{"compound": "the gas-phase dissociation SnMe3(NH2) → SnMe2(NH2) + CH3", "method": "CCSD(T)//ωB97X-D3(BJ)", "remark": "not checked against measurements", "D_0 [eV]": 2.90}
{"compound": "near-interface oxygen vacancy in a-HfO2/a-Al2O3", "system": "0.9 Å into the amorphous HfO2 from interface 1, total charge 0, reaction: among the atoms of the O vacancy + H2, a step that breaks Hf-H, Hf-H and Al-H and forms Hf-H, Hf-H and Al-H", "method": "r²SCAN+rVV10 + transition-state theory with a kT/h prefactor", "remark": "one path at one site in one model; a more direct path may be much lower; not checked against measurements", "log10 of the zero-point-energy-corrected forward reaction frequency in Hz (s⁻¹) at 125 °C": -10.2, "log10 of the zero-point-energy-corrected forward reaction frequency in Hz (s⁻¹) at 400 °C": -0.5, "log10(k_rev/s⁻¹) with zero-point energy correction at 125 °C": -10.2, "log10(k_rev/s⁻¹) with zero-point energy correction at 400 °C": -0.5}
{"compound": "YPd2Ge", "space_group": "Pnma", "system": "r2SCAN structure, axes c < b < a", "method": "LAK", "ballistic conductance per unit area across the (111) plane [×10¹⁵ S/m²]": 0.221}
{"compound": "reaction Ru(cymene)(tmm)* → Ru(cyclo[C(CH(CH3)2)CHCHC(CH2)CHCH])(tmm)* + H* on Ru(0001) precovered with 10.1 H per nm²", "system": "1.59 nm² cell, cymene: p-cymene, tmm: trimethylenemethane", "method": "rev-vdW-DF2", "remark": "the search may have missed a lower arrangement of the layer", "d_TS(C-H), breaking bond [Å]": 1.44, "ν‡ (magnitude of the imaginary frequency, fixed slab) [1/cm]": 883, "Bader charge on the adsorbate in the transition state (net) [e]": -0.09, "ZPE correction to the forward barrier [eV]": -0.13}
{"compound": "clean C54-TiSi2(001)", "system": "reaction [C2H3O2]* + Ru(tmm)(CO)3 → [C2H3O2]Ru(tmm)(CO)2* + CO (Ru(tmm)(CO)3 = tricarbonyl(trimethylenemethane)ruthenium) at a full inhibitor layer of acetic acid (bound by AcOH → C2H3O2* + H*; 3.2 per nm²), 1.57 nm² cell", "method": "r²SCAN+rVV10", "remark": "the slab has a lower form", "transition-state Bader charge of the reacting O atom [e]": -1.16, "transition-state Bader charge of the reacting Ru atom [e]": 0.87, "transition-state Bader charge of the reacting C atom [e]": 1.14}
{"compound": "the gas-phase dissociation GaF2(OH) → GaF2 + OH", "method": "r²SCAN-D4//ωB97X-D3(BJ)", "remark": "not checked against measurements", "D_0 [eV]": 4.06}
{"compound": "SiC", "space_group": "F-43m", "system": "in tension along [100], other stresses relaxed", "method": "r²SCAN", "elastic strain energy per atom under a tensile strain of 30% [meV atom⁻¹]": 994.7, "elastic strain energy per atom under a tensile strain of 32.5% [meV atom⁻¹]": 1146.2, "elastic strain energy per atom under a tensile strain of 35% [meV atom⁻¹]": 1300.6, "elastic strain energy per atom under a tensile strain of 37.5% [meV atom⁻¹]": 1454.8, "elastic strain energy per atom under a tensile strain of 40% [meV atom⁻¹]": 1605.2}
{"compound": "oxygen atom at a regular site near the amorphous HfO2/amorphous InGaZn4O7 interface", "system": "3.7 Å into the amorphous HfO2 from interface 1, total charge +1, reaction: O-H → H on another O, sought towards the channel's middle", "method": "HISS", "remark": "one path at one site in one model; may include a change elsewhere in the stack; not checked against measurements", "forward energy barrier [eV]": 0.73, "barrier height for the reverse reaction [eV]": 0.29, "ΔE_rxn [eV]": 0.43}
{"compound": "Sb-substituted 4H-SiC (P63mc, 6.25% of C atoms replaced, dopant density 3.0×10²¹ cm⁻³)", "system": "periodic array of neutral dopants, site beside 4 Si (hexagonal), at the undoped r2SCAN lattice, site symmetry 3m", "method": "r²SCAN", "remark": "not checked against measurements; another form is close in energy, and other methods may prefer it", "mean nearest-neighbour distance of antimony [Å]": 2.290, "minimum nearest-neighbour distance of Sb [Å]": 2.284, "largest first-shell Sb–neighbor separation [Å]": 2.307, "off-site displacement of the antimony atom [Å]": 0.04, "total magnetization per dopant atom [μB]": 0.70, "average bond length of the replaced host atom before doping [Å]": 1.886}
{"compound": "amorphous GaZnO_x (Ga/Zn = 2/1)", "system": "Ga atom (neighbours O at 1.79, 1.84 and 1.90 Å; H at 1.64 Å; nearest metal Ga at 3.00 Å; 1.64 Å from the defect) at an O vacancy holding one H (charge +1; as H on metal; the missing O was bonded to 3 Ga; nearest metals Ga at 1.8 Å, Ga at 2.0 Å, Ga at 2.3 Å, Ga at 3.3 Å and Zn at 3.4 Å)", "method": "r²SCAN ΔSCF", "remark": "not checked against measurements; a learned potential made the glass; without the cell's charged background, about 0.2 eV higher per unit of positive charge", "ΔE_B(Ga 2p) with respect to the pristine-film Ga average [eV]": 0.46}
{"compound": "amorphous Al2O3 with 7.2 OH per nm²", "system": "reaction Mo(cht)(CO)3 → Mo(cht)(CO)2* + CO (Mo(cht)(CO)3 = tricarbonyl(cycloheptatriene)molybdenum) at a full inhibitor layer of acetylacetone (enol) (bound by Hacac + OH* → C5H7O2* + H2O; 3.6 per nm²), 1.11 nm² cell", "method": "r²SCAN+rVV10", "remark": "not checked against measurements; a surface atom is drawn up, over an unknown barrier; one patch of a glass that a learned potential made; the slab has a lower form", "reaction energy from the separated reactants to the adsorbed products [eV]": 1.62, "overall reaction energy, separated reactants to separated products [eV]": 1.94}
{"compound": "gas-phase ion-pair formation e⁻ + SiEtF → SiEt⁺ + F⁻ + e⁻", "method": "r²SCAN-D4//ωB97X-D3(BJ)", "remark": "not checked against measurements", "0 K thermochemical threshold energy [eV]": 9.77}
{"compound": "a free-standing (001) film of 6 cation layers cut from antipolar orthorhombic (Pbca) Hf0.5Zr0.5O2", "system": "indexed on a 10.0 × 5.2 × 5.1 Å cell, Hf and Zr in alternate planes, at +1.5% biaxial strain, bare", "method": "r²SCAN+rVV10", "remark": "not checked against measurements", "mean Bader charge of the cations in cation layer 1, counted inward from the surface and averaged over the two faces [e]": 2.58, "mean Bader charge of the cations in cation layer 2, counted inward from the surface and averaged over the two faces [e]": 2.66, "mean Bader charge of the cations in cation layer 3, counted inward from the surface and averaged over the two faces [e]": 2.67}
{"compound": "underdense amorphous InGaZnO4 of density 5.53 g/cm³", "system": "O atom (bonded to 4 In; to 3 In without the defect; 3.69 Å from the defect) at an O vacancy (charge 0; the missing O was bonded to 3 In; nearest metals In at 1.8 Å, In at 2.3 Å, In at 2.3 Å, Ga at 3.6 Å and Zn at 3.6 Å)", "method": "r²SCAN", "remark": "not checked against measurements; a learned potential made the glass; with the core hole its sign may differ", "initial-state oxygen 1s core-electron binding energy minus its mean value in the film without defects [eV]": -0.41, "O 1s BE shift (initial state only, same atom, defective minus pristine) [eV]": 0.28}
{"compound": "first transition state in the aqueous cleavage of the Si-N bond of Si(OH)3-NHSi(OH)3 (a cluster model of silicon nitride) by F⁻", "system": "3 further explicit waters, etchant at 1 mol/L, associative path; at this point: Si-F forms", "method": "B3LYP-D4/C-PCM", "Si–N distance to the leaving group [Å]": 1.719, "unsigned wavenumber of the imaginary mode [1/cm]": 168, "internuclear distance of the nascent Si–F bond [Å]": 2.197, "bond angle between the attacking and departing groups [deg]": 85}
{"compound": "interfacial Si in the Rh(111)/Ta-TaN(0001) coincidence interface (Ta-terminated TaN, WC structure type)", "system": "one solute atom per 1.00 nm², matched at 16:13 surface cells, rotated by 13.9°, TaN strained by 1.5% and 1.5%", "method": "PBEsol", "remark": "the same calculation in r2SCAN missed its lab check; an idealized interface, with no sites tried inside the TaN; the conductor would break within itself first", "Rice-Wang change in work of separation per solute atom, solute on the TaN fracture surface (negative if embrittling) [eV]": 0.75}